Calculated properties

rVV10 gives a substitutional Hf impurity at the Te site (6-fold site) in Te4O9 [No. 148] (1 in 16) a substitution energy E_sub of -5.09 eV.
optB88-vdW gives a substitutional In impurity at the Ag site in Ca5Ag2Cd [No. 69] (1 in 8) (remark: doubtful: it includes the strain energy of another functional's geometry) a substitution energy E_sub of -0.05 eV.
r2SCAN meta-GGA predicts that Se substituting for Ge in Bi2Ge3O9 [P63/m] (1 in 6) has a substitution energy E_sub of 4.31 eV.
HSE06 hybrid DFT predicts that a substitutional Co impurity at the Ta site in Zn3Ta2O8 [No. 15] (1 in 4) has a substitution energy E_sub of 9.60 eV.
r²SCAN+rVV10 gives a substitutional Cl impurity at the O site (site 3 of 4) in Ca3Mn2O7 [No. 36] (1 in 28) (remark: not the ground state; doubtful: it includes the strain energy of another functional's geometry) a substitution energy E_sub of 3.19 eV.
HSE06 hybrid DFT gives a substitutional C impurity at the S site in kesterite CZTS (1 in 16) (remark: doubtful: it includes the strain energy of another functional's geometry) a substitution energy E_sub of 5.12 eV.
r²SCAN+D3(BJ)-ATM predicts that a substitutional Hf impurity at the Zn site in spinel zinc gallate [No. 227] (1 in 8) (remark: doubtful) has a substitution energy E_sub of 0.07 eV.
SevenNet-0 (machine-learned potential) gives a substitutional Cd impurity at the Mn site (4-fold site) in CuMn5S8 [No. 119] (1 in 10) a substitution energy E_sub of 0.20 eV.
OFR2 predicts that a substitutional In impurity at the Bi site (site 4 of 4) in Bi8Te3 [No. 12] (1 in 24) (remark: doubtful: it includes the strain energy of another functional's geometry) has a substitution energy E_sub of 0.58 eV.
r2SCAN meta-GGA gives a substitutional Sn impurity at the Al site (site 3 of 3) in GaAlAs2 [No. 156] (1 in 9) a substitution energy E_sub of 1.98 eV.
r²SCAN+SOC predicts that Ta substituting for Nb (site 1 of 2) in TiNb3Mo4 [Pmmm] (1 in 12) (remark: doubtful: it includes the strain energy of another functional's geometry) has a substitution energy E_sub of -0.11 eV.
PET-OMat-S (machine-learned potential) predicts that a substitutional S impurity at the Se site in chalcopyrite CuBSe2 [No. 122] (1 in 16) has a substitution energy E_sub of -0.41 eV.
mBEEF gives Ru substituting for Si in SiN2 [Pa-3] (1 in 16) a substitution energy E_sub of 5.43 eV.
r2SCAN meta-GGA gives a substitutional Si impurity at the As site (site 2 of 3) in In5AlN3As3 [No. 8] (1 in 9) a substitution energy E_sub of 1.64 eV.
mBEEF gives Ta substituting for Nb in NbMnFeAl [F-43m] (1 in 8) (remark: doubtful: it includes the strain energy of another functional's geometry) a substitution energy E_sub of 0.09 eV.
DFT (PBEsol) predicts that a substitutional Ag impurity at the Ca site in CaNbO3 [No. 161] (1 in 6) has a substitution energy E_sub of 4.25 eV.